Calculations on a Si atom (in C6H18N3Si; bonded to 3 N, and to N of the surface) of the adsorbed product of the step N-H* + SiH(NMe2)3 → N-Si(NMe2)3* + H2 on β-Si3N4(0001) with 6.0 NH2 and 6.0 NH per nm² (coverage 0.67 per nm²) with r2SCAN on r2SCAN+rVV10 geometries (remark: the product may have lower forms) yield a Bader charge of Si (ground state) of 3.08 e, a Bader charge of Si (with the core hole, counting its charge) of 3.07 e and an adsorbate's gain of Bader electrons with the core hole (which overstates the charge transfer) of 0.30.